First-principles data

Compound  Symmetry  System  Theory  Remark  Result
B3 aluminum monophosphide  -  interstitial O (O_i), with 1 × 10²⁰ cm⁻³ of charge-neutral defects  r2SCAN + T-matrix and Boltzmann transport  this method missed its lab check; rough, as an atom is too loosely held to be harmonic; its structure depends on the supercell's size  mean phonon-defect scattering rate from the force-constant change alone (1 THz) 5.4 ns⁻¹; mean phonon-defect scattering rate from the force-constant change alone (1.5 THz) 1.6 ns⁻¹; mean phonon-defect scattering rate from the force-constant change alone (2 THz) 9.1 ns⁻¹; mean phonon-defect scattering rate from the force-constant change alone (3 THz) 39 ns⁻¹; mean phonon-defect scattering rate from the force-constant change alone (4 THz) 68 ns⁻¹; mean phonon-defect scattering rate from the force-constant change alone (6 THz) 41 ns⁻¹
monoclinic zirconium(IV) oxide  P21/c  Sb-for-Zr substitution (Sb_Zr), N_defect = 1e20 cm^-3, charge state +1, free-carrier scattering omitted  HSE06 (partly with r2SCAN force constants) + T-matrix and Boltzmann transport  the same calculation in r2SCAN missed its lab check on dopants that give free carriers; the defect's scattering is probably a little low; the host's anharmonic force constants fit less well than usual  mean phonon-defect scattering rate from the force-constant change alone (1.5 THz) 6.3 ns⁻¹; mean phonon-defect scattering rate from the force-constant change alone (2 THz) 39 ns⁻¹; mean phonon-defect scattering rate from the force-constant change alone (3 THz) 68 ns⁻¹; mean phonon-defect scattering rate from the force-constant change alone (4 THz) 52 ns⁻¹; mean phonon-defect scattering rate from the force-constant change alone (6 THz) 60 ns⁻¹; mean phonon-defect scattering rate from the force-constant change alone (8 THz) 84 ns⁻¹
cassiterite (tin(IV) oxide)  -  interstitial H (H_i), N_defect = 1e20 cm^-3, charge state +1, free-carrier scattering omitted  HSE06 (partly with r2SCAN force constants) + T-matrix and Boltzmann transport  the same calculation in r2SCAN missed its lab check on dopants that give free carriers; the defect's scattering is probably a little low  mean phonon-defect scattering rate from the force-constant change alone (1.5 THz) 0.25 ns⁻¹; mean phonon-defect scattering rate from the force-constant change alone (2 THz) 1.0 ns⁻¹; mean phonon-defect scattering rate from the force-constant change alone (3 THz) 11 ns⁻¹; mean phonon-defect scattering rate from the force-constant change alone (4 THz) 21 ns⁻¹; mean phonon-defect scattering rate from the force-constant change alone (6 THz) 28 ns⁻¹; mean phonon-defect scattering rate from the force-constant change alone (8 THz) 41 ns⁻¹
4H-carborundum  P63mc  Al-for-C substitution (Al_C), 4H polytype, hexagonal carbon site, q = +1, 2 unpaired spins, without phonon-carrier scattering, defect density 1e20 cm⁻³  r2SCAN + T-matrix and Boltzmann transport  this method missed its lab check on dopants that give free carriers; the defect's scattering is probably a little low; leaves out scattering by the defect's spin or reorientation  mean phonon-defect scattering rate from the force-constant change alone (2 THz) 0.86 ns⁻¹; mean phonon-defect scattering rate from the force-constant change alone (3 THz) 5.1 ns⁻¹; mean phonon-defect scattering rate from the force-constant change alone (4 THz) 22 ns⁻¹; mean phonon-defect scattering rate from the force-constant change alone (6 THz) 350 ns⁻¹; mean phonon-defect scattering rate from the force-constant change alone (8 THz) 230 ns⁻¹; mean phonon-defect scattering rate from the force-constant change alone (12 THz) 130 ns⁻¹
B3 aluminium arsenide  -  F-for-As substitution (F_As), 1×10²⁰ cm⁻³ neutral defects, fluorine relaxed off-site into a vacancy–interstitial-like configuration  r2SCAN + T-matrix and Boltzmann transport  this method missed its lab check  mean phonon-defect scattering rate from the force-constant change alone (0.5 THz) 0.049 ns⁻¹; mean phonon-defect scattering rate from the force-constant change alone (1 THz) 1.1 ns⁻¹; mean phonon-defect scattering rate from the force-constant change alone (1.5 THz) 12 ns⁻¹; mean phonon-defect scattering rate from the force-constant change alone (2 THz) 120 ns⁻¹; mean phonon-defect scattering rate from the force-constant change alone (3 THz) 80 ns⁻¹; mean phonon-defect scattering rate from the force-constant change alone (4 THz) 93 ns⁻¹
wurtzite zinc monoxide  -  Al-for-Zn substitution (Al_Zn), N_defect = 1e20 cm^-3, charge state +1, free-carrier scattering omitted  PBEsol (partly with r2SCAN force constants) + T-matrix and Boltzmann transport  the same calculation in r2SCAN missed its lab check on dopants that give free carriers; the defect's scattering is probably a little low; the longest shear waves are probably too slow  mean phonon-defect scattering rate from the force-constant change alone (0.5 THz) 0.016 ns⁻¹; mean phonon-defect scattering rate from the force-constant change alone (1 THz) 0.21 ns⁻¹
cubic boron monoarsenide  F-43m  P-for-B substitution (P_B), with 1 × 10²⁰ cm⁻³ of charge-neutral defects  HSE06 (partly with r2SCAN force constants) + T-matrix and Boltzmann transport  the same calculation in r2SCAN missed its lab check; rough, as its electronic state depends on the k-points; the force constants are rough  mean phonon-defect scattering rate from the force-constant change alone (1.5 THz) 12 ns⁻¹; mean phonon-defect scattering rate from the force-constant change alone (2 THz) 230 ns⁻¹; mean phonon-defect scattering rate from the force-constant change alone (3 THz) 170 ns⁻¹; mean phonon-defect scattering rate from the force-constant change alone (4 THz) 75 ns⁻¹; mean phonon-defect scattering rate from the force-constant change alone (6 THz) 68 ns⁻¹; mean phonon-defect scattering rate from the force-constant change alone (8 THz) 65 ns⁻¹
diamond-cubic germanium  -  substitutional Ru dopant (Ru_Ge), with 1 × 10²⁰ cm⁻³ of charge-neutral defects  HSE06 (partly with r2SCAN force constants) + T-matrix and Boltzmann transport  the same calculation in r2SCAN missed its lab check; from a small supercell, whose images affect the defect strongly  mean phonon-defect scattering rate from the force-constant change alone (0.5 THz) 0.0082 ns⁻¹; mean phonon-defect scattering rate from the force-constant change alone (1 THz) 0.16 ns⁻¹; mean phonon-defect scattering rate from the force-constant change alone (1.5 THz) 1.2 ns⁻¹; mean phonon-defect scattering rate from the force-constant change alone (2 THz) 20 ns⁻¹; mean phonon-defect scattering rate from the force-constant change alone (3 THz) 43 ns⁻¹; mean phonon-defect scattering rate from the force-constant change alone (4 THz) 11 ns⁻¹
ZB indium monoarsenide  -  F-for-As substitution (F_As), off-centre F configuration, q = +2, n_def = 1 × 10^20 cm^-3, phonon–electron scattering omitted  r2SCAN + T-matrix and Boltzmann transport  this method missed its lab check on dopants that give free carriers; the defect's scattering is probably a little low; the host's gap nearly or wholly closes in this functional; rough, as a distortion around the defect is nearly unstable  mean phonon-defect scattering rate from the force-constant change alone (0.5 THz) 1.3 ns⁻¹; mean phonon-defect scattering rate from the force-constant change alone (1 THz) 90 ns⁻¹; mean phonon-defect scattering rate from the force-constant change alone (1.5 THz) 68 ns⁻¹; mean phonon-defect scattering rate from the force-constant change alone (2 THz) 79 ns⁻¹
wurtzite GaN  P63mc  interstitial Al, charge +3, no free-carrier scattering, 1e20 defects/cm³  PBEsol (partly with r2SCAN force constants) + T-matrix and Boltzmann transport  the same calculation in r2SCAN missed its lab check on dopants that give free carriers; the defect's scattering is probably a little low  mean phonon-defect scattering rate from the force-constant change alone (1 THz) 0.31 ns⁻¹; mean phonon-defect scattering rate from the force-constant change alone (1.5 THz) 1.9 ns⁻¹; mean phonon-defect scattering rate from the force-constant change alone (2 THz) 8.6 ns⁻¹; mean phonon-defect scattering rate from the force-constant change alone (3 THz) 110 ns⁻¹; mean phonon-defect scattering rate from the force-constant change alone (4 THz) 140 ns⁻¹; mean phonon-defect scattering rate from the force-constant change alone (6 THz) 140 ns⁻¹
cubic diamond (carbon)  -  interstitial Si (Si_i), charge state -1, 1 unpaired electron, free-carrier scattering neglected, defect concentration 1 × 10²⁰ cm⁻³  r2SCAN + T-matrix and Boltzmann transport  this method missed its lab check on dopants that give free carriers; leaves out scattering by the defect's spin or reorientation  mean phonon-defect scattering rate from the force-constant change alone (4 THz) 0.61 ns⁻¹; mean phonon-defect scattering rate from the force-constant change alone (6 THz) 4.6 ns⁻¹; mean phonon-defect scattering rate from the force-constant change alone (8 THz) 100 ns⁻¹; mean phonon-defect scattering rate from the force-constant change alone (12 THz) 52 ns⁻¹; mean phonon-defect scattering rate from the force-constant change alone (16 THz) 150 ns⁻¹; mean phonon-defect scattering rate from the force-constant change alone (24 THz) 130 ns⁻¹
zinc-blende GaAs  F-43m  O on As's site, charge +1, no free-carrier scattering, 1e20 defects/cm³  PBEsol (partly with r2SCAN force constants) + T-matrix and Boltzmann transport  the same calculation in r2SCAN missed its lab check on dopants that give free carriers; the defect's scattering is probably a little low  mean phonon-defect scattering rate from the force-constant change alone (0.5 THz) 0.14 ns⁻¹; mean phonon-defect scattering rate from the force-constant change alone (1 THz) 4.8 ns⁻¹; mean phonon-defect scattering rate from the force-constant change alone (1.5 THz) 63 ns⁻¹; mean phonon-defect scattering rate from the force-constant change alone (2 THz) 45 ns⁻¹; mean phonon-defect scattering rate from the force-constant change alone (3 THz) 66 ns⁻¹; mean phonon-defect scattering rate from the force-constant change alone (4 THz) 18 ns⁻¹